Simulation summary

Within r²SCAN, C_{Sb} in tetragonal Sb2 Sn1 Zn1 (I-42d, No. 122) (1 in 16) is found to have a mean dopant–neighbour distance over the 4 closest atoms of 2.132 Å and a change in average atomic volume of -4.920 %.
P_{Cu} (site 2 of 2) in kesterite Cu2ZnGeTe4 (1 in 8) was studied in r²SCAN (remark: doubtful: the k-mesh, or the interpolation on it, may be too coarse), where its mean dopant–neighbour distance over the 4 closest atoms equals 2.725 Å.
Within r²SCAN, Ca substituting for In in CuInTe2 (I-42d) (1 in 8) is found to have a mean dopant–neighbour distance over the 4 closest atoms of 2.997 Å and a change in average atomic volume of 1.207 %.
Within r²SCAN, In substituting for Hg in RbHgSbSe3 (P21/c) (1 in 4) is found to have a mean dopant–neighbour distance over the 4 closest atoms of 2.613 Å and a change in average atomic volume of 0.438 %.
P substituting for O (site 2 of 5) in monoclinic Lu2O3 (C2/m) (1 in 18) was studied in HSE (remark: doubtful: the result may have an error that comes from the set-up or the analysis), where its mean dopant–neighbour distance over the 4 closest atoms equals 2.551 Å.
Au_{Ge} in beta-Ge3N4 (1 in 18) was studied in HSE (remark: doubtful: two programs disagree under PBEsol), where its mean dopant–neighbour distance over the 4 closest atoms equals 2.065 Å.
Pb substituting for Si in thortveitite (Sc2Si2O7) (C2/m) (1 in 6) was studied in HSE, where its mean dopant–neighbour distance over the 4 closest atoms equals 2.038 Å and its change in average atomic volume equals 4.395 %.
P_{N} (next to 1 Ge, 1 Hf and 2 Si) in monoclinic Ge3 Hf1 N8 Si2 (C2/m, No. 12) (1 in 16) was studied in r²SCAN (remark: doubtful: the result may have an error that comes from the set-up or the analysis), where its mean dopant–neighbour distance over the 4 closest atoms equals 2.316 Å.
Within r²SCAN, Cu_{Si} in cubic Bi4 O12 Si3 (I-43d, No. 220) (1 in 6) is found to have a mean dopant–neighbour distance over the 4 closest atoms of 1.820 Å and a change in average atomic volume of -1.023 %.
Within r²SCAN, Ag substituting for Cu in LuCu6O8 (Fm-3m) (16.7% Ag) is found to have a mean dopant–neighbour distance over the 4 closest atoms of 2.125 Å and a change in average atomic volume of 4.113 %.
W_{Mo} in monoclinic Mo2 O8 Zr1 (C2/m, No. 12) (1 in 8) was studied in r²SCAN+rVV10, where its mean dopant–neighbour distance over the 4 closest atoms equals 1.786 Å and its change in average atomic volume equals 6.278 %.
Ti_{Cd} in tetragonal Cd1 Cu2 Ge1 Te4 (I-42m, No. 121) (1 in 5) was studied in r²SCAN (remark: doubtful: the k-mesh, or the interpolation on it, may be too coarse), where its mean dopant–neighbour distance over the 4 closest atoms equals 2.709 Å.
Within r²SCAN+rVV10, Pd_{Ge} in orthorhombic CuGeO3 (Pmma, No. 51) (25% Pd) (remark: not the ground state; doubtful: the cells may differ in a second way, such as a distortion that only some of them made, so their differences needn't come from the stated change) is found to have a mean dopant–neighbour distance over the 4 closest atoms of 1.987 Å.
Within HSE, C substituting for Si in wadsleyite (Mg2SiO4) (Imma) (1 in 8) (remark: doubtful: a label or description may not fit the structure that was computed) is found to have a mean dopant–neighbour distance over the 4 closest atoms of 1.596 Å.
Within r²SCAN, Na_{Cu} in stannite-type Cu2CdSnTe4 (1 in 8) is found to have a mean dopant–neighbour distance over the 4 closest atoms of 2.900 Å and a change in average atomic volume of 2.694 %.
Within r²SCAN+rVV10, V substituting for Te in TeO2 (C2/c) (1 in 8) is found to have a mean dopant–neighbour distance over the 4 closest atoms of 1.845 Å and a change in average atomic volume of -1.787 %.